r²SCAN run on O vacancy with 2 N in place of 2 O beside it near the interface of amorphous Al2O3 on β-Ga2O3(-201), distance into β-Ga2O3 from interface 1: 1.1 Å (remark: one site in one model; shallow levels aren't counted; involves a charge at which two N have bonded as N2 or its anion; the defect moves or rebonds away from this site; includes a wider rearrangement of the stack; a broken-symmetry spin state) finished: stable charge with the Fermi level at the VBM of β-Ga2O3 = 6 e, stable charge with the Fermi level at the CBM of β-Ga2O3 = -2 e
DD-r²SCAN run on beta-trisilicon tetranitride, magnesium–phosphorus complex (Mg_Si–P_Si), global-minimum configuration found for each charge state (remark: not checked against measurements) finished: (0/1-) CTL above the VBM = 1.49 eV, pressure coefficient of the (0/-1) charge transition level with respect to the valence band edge = -1 meV/GPa, pressure coefficient of the energy separation from the (0/-1) level up to the CBM = 15 meV/GPa
r²SCAN+rVV10 run on Si(100)-(2×1) with two Cl atoms per dimer, one at each end, C atom (in C6H18AlN3; bonded to 3 H and N; C-N 1.49 Å; one of 2 alike) of reacted Al(NMe2)3 (turned into C6H18AlClN3 (with Cl from the slab, on Si)), at a coverage of 0.85/nm² (remark: other products may be lower) finished: d_min(C–H) = 1.08 angstrom, longest C-H bond distance = 1.10 angstrom, height h above the top non-H atom of the adsorbate-free slab = 0.0 angstrom
ωB97M-V//r²SCAN+rVV10 run on solid SrF2 [Fm-3m], etch reaction SrF2(s) + 2 NH3(g) → SrF2(NH3)2(g) (remark: only r2SCAN+rVV10 has a lab check's verdict) finished: overall ΔE per removed atom = 2.96 eV